N on F-saturated Si(100)-2×1 (one F per dimer atom), coverage of 0.85 × 10¹⁴ cm⁻² by r2SCAN+rVV10 (remark: the gap nearly closes, so it's sensitive to the cell and method; a bond of the surface opens) → net Bader charge on the adsorbate -2.03 e, vacuum level shift on adsorption 0.17 eV, magnitude of the adsorbate's Hirshfeld spin moment 0.31 μB
surface-bound C2H5 on silicon-terminated tetragonal WSi2(112) by rev-vdW-DF2 → net Bader charge on the adsorbate -0.61 e, work function change on adsorption (one adsorbate per 1.24 nm²) -0.22 eV, highest harmonic wavenumber of the adsorbate 2997 cm-1
AlMe3 adsorbed on α-cristobalite SiO2(101) with 4.9 Si-H per nm², 0.61 intact molecules per nm² by r2SCAN+rVV10 → net Bader charge on the adsorbate 0.02 e, vacuum level shift on adsorption 0.36 eV
CH3N(CH)CHCN(CH2)CH3_ads on cobalt (0001) by rev-vdW-DF2 → net Bader charge on the adsorbate -1.05 e, work function change on adsorption (one adsorbate per 0.85 nm²) -1.80 eV, highest harmonic wavenumber of the adsorbate 3032 cm-1